Simulation summary

compound & symmetry & theory & remark & speed of sound (shear waves, polycrystal) [km/s] & Θ_D (elastic) [K] \\
\hline
monoclinic Hf5N4Zr3 & Cm, No. 8 & r2SCAN meta-GGA & - & 2.962 & 391.0 \\
monoclinic Ag2Cu3Pd2 & Cm, No. 8 & PET-OMat-S (machine-learned potential) & - & 1.849 & 254.5 \\
tetragonal Ga4NbTiV4 & P4/m, No. 83 & PET-MAD-S 1.6 (machine-learned potential) & - & 3.583 & 483.1 \\
Sc3Ni3LiZn2Al3 & Imm2 & r2SCAN meta-GGA & - & 3.284 & 446.8 \\
monoclinic C4Hf5Mo2N4Ti & C2, No. 5 & PET-OMAD-S (machine-learned potential) & - & 3.674 & 543.7 \\
triclinic AsGeHg2P3Sn & P1, No. 1 & MACE-MPA-0+D3(BJ) (machine-learned potential) & - & 1.668 & 193.7 \\
monoclinic Ag7AlAuGeSb & Cm, No. 8 & r2SCAN meta-GGA & - & 1.455 & 187.4 \\
RhNi3Pt & Cm & MACE-MPA-0 (machine-learned potential) & - & 2.675 & 382.1 \\
tetragonal MnScSi & P4/nmm, No. 129 & r2SCAN meta-GGA & - & 4.197 & 547.7 \\
cubic Ge4HfMn4Rh4Zr3 & P-43m, No. 215 & DFT (PBEsol) & - & 2.886 & 396.5 \\
monoclinic AlBa2Ga3Se8 & Pm, No. 6 & r2SCAN meta-GGA & - & 1.919 & 205.9 \\
monoclinic AlGa2Li3O6 & Cm, No. 8 & DFT (PBEsol) & - & 3.320 & 503.2 \\
trigonal As4Ba6BiSb & P31m, No. 157 & r2SCAN meta-GGA & - & 1.736 & 169.8 \\
triclinic Be4BiP6SbSn4 & P1, No. 1 & DFT (PBEsol) & doubtful: it relaxed to a cell whose proportions differ from the given one's by over 8% & 2.956 & 350.8 \\
monoclinic AsFrSe3 & P2_1, No. 4 & DFT (PBEsol) & - & 1.100 & 113.4 \\
monoclinic HfOZr & P2/m, No. 10 & r2SCAN meta-GGA & - & 3.303 & 436.7 \\
Mg5ZnGe3O12 & P1 & rigid-ion Morse (force field) & - & 2.837 & 400.3 \\
monoclinic Cr2MnO8Ti & Cm, No. 8 & PET-OMat-S (machine-learned potential) & - & 3.993 & 586.2 \\
Zr2Te3Se & Cm & MACE-MPA-0 (machine-learned potential) & - & 1.992 & 223.4 \\
Ag2TeSeS & Cm & PET-OMat-S (machine-learned potential) & - & 0.985 & 111.1 \\
monoclinic Ag4Cu3Ni2 & C2/m, No. 12 & PET-OMat-S (machine-learned potential) & - & 1.734 & 241.0 \\
tetragonal Ag2Ca3Pd2Sr & P-4m2, No. 115 & MACE-MPA-0 (machine-learned potential) & - & 1.762 & 201.1 \\
tetragonal AgAl2NaSe4 & I-4, No. 82 & DFT-LDA & - & 1.600 & 186.0 \\
tetragonal Cu8P8PrY3 & I4mm, No. 107 & PET-OMat-S (machine-learned potential) & - & 2.345 & 312.2 \\